{"formula": "LaPtAs", "sg": "I4_1md, No. 109", "xc": "hybrid DFT (HSE06)", "theoretical VBM–CBM gap [eV]": 0.00}
{"formula": "NbWTa2Te8", "sg": "Pmm2", "xc": "DFT (r2SCAN)", "average DOS within approximately ±0.4 eV of the Fermi level [states/eV per atom]": 0.555}